Calculated properties

According to hybrid DFT (HSE06), MgTe in P42/mnm (uniaxial [100] strain of +0.5%) has a strong-absorption onset (α = 10 μm⁻¹) of 4.192 eV, an optical reflectance for 589 nm light of 15.65 %, a 589 nm refractive index of 2.309, an Im(ñ) at 589 nm of 0.000, a 193 nm refractive index of 2.181 and an Im(ñ) at 193 nm of 2.130.
According to rVV10, CBr4 in I-42m has a strong-absorption onset (α = 10 μm⁻¹) of 3.280 eV, an optical reflectance for 589 nm light of 14.95 %, a 589 nm refractive index of 2.261, an Im(ñ) at 589 nm of 0.000, a 193 nm refractive index of 1.595 and an Im(ñ) at 193 nm of 0.583. In the lab, CBr4 (monoclinic, C2/c) shows a refractive index of 1.726 (at 589 nm, greatest principal value).
At the r2SCAN+D4 level, AgHg2InS4 in Cm shows a strong-absorption onset (α = 10 μm⁻¹) of 2.264 eV, an optical reflectance for 589 nm light of 23.12 %, a 589 nm refractive index of 2.786, an Im(ñ) at 589 nm of 0.401, a 193 nm refractive index of 2.190 and an Im(ñ) at 193 nm of 1.419.
According to r2SCAN+D3(BJ), 4H-SnS2 in P63mc (+2% uniaxial strain along [11-20]) has a strong-absorption onset (α = 10 μm⁻¹) of 2.676 eV, an optical reflectance for 589 nm light of 26.08 %, a 589 nm refractive index of 3.087, an Im(ñ) at 589 nm of 0.038, a 193 nm refractive index of 2.443 and an Im(ñ) at 193 nm of 2.377. Experimentally, unstrained SnS2 (P-3m1) has a refractive index of 2.16 (at 589 nm, least principal value).